According to HSE06 ΔSCF on r2SCAN+rVV10 geometries, a surface Hf atom (bonded to 4 F and 4 O; 2.3 Å below the adsorbate-free surface's top heavy atom) beside intact adsorbed N2H4 on fluorinated m-HfO2(-111) at a coverage of 18.3 F atoms nm⁻² (adsorbate coverage of 0.76 per nm²) (remark: its lab check passed, but had no case like this; the surface is metastable, as it has a lower form; its calibration, in a metal, may not carry over; a bond of the surface opens; less sure for a transition metal in a compound) has a core-level Hf 4f7/2 binding energy (from the vacuum level of the adsorbate-free surface, calibrated to one measured line) of 24.86 eV.